Calculated properties

* KMnCl3 in I4/mcm, neutral Cl vacancy (2-fold site), 30-atom cell: r2SCAN (remark: doubtful) total spin magnetic moment of the cell 0.000 μ_B, maximum spin magnetic moment on a single atom 4.398 μ_B